DFT results

Task: estimate the HSE06+D3(BJ) result for a 2D sheet of S6SnTiZr (space group R3, no. 146) (1-layer).
Answer: theoretical band-gap energy 1.35 eV

Q: What does DFT (PBEsol) give for a neutral Ni-on-Ti antisite (Ni(Ti)) (next to 5 Ge) in Ge4NbNi3Ti4 (space group Pm, no. 6) (24-atom cell, chemical potentials of the pure elements)?
A: The E_f is 1.66 eV.

Q: What does DD-r2SCANH give for a neutral Ti vacancy in SrMg2Ti2O7 (space group Imm2) (24-atom cell)?
A: The theoretical widest DOS gap near the Fermi level EF is 1.375 eV, the theoretical ε(lowest unoccupied) − ε(highest occupied) is 0.000 eV, the net spin magnetisation per cell is 4 μ_B and the largest atomic spin magnetic moment is 0.817 μ_B.

Task: estimate the SOGGA result for the (11-20) surface of Ru5Rh (space group P-6m2) (8.1 Å film).
Answer: work function Φ 4.47 eV